Calculated properties

VMoC$_{2}$ (#156), m/n superlattice, m = 4, n = 4 | GGA-PBEsol (remark: doubtful) | largest spin moment on one atom: 0.000 μB | spin polarisation near the Fermi level: 2.53 %
BaEuCu2Se2F2 (P4mm), 1 + 1 superlattice | r²SCAN | largest spin moment on one atom: 6.565 μB
Heusler FeCo$_{2}$Ge (#225) | r²SCAN | largest spin moment on one atom: 3.143 μB | Poisson's ratio (Hill average): 0.291 | longitudinal speed of sound in a polycrystal: 6.277 km/s | transverse speed of sound in a polycrystal: 3.407 km/s | elastic Debye temperature: 500.1 K
HfVSe$_{4}$ (#164), m/n superlattice, m = 1, n = 1 | sX-LDA | largest spin moment on one atom: 1.895 μB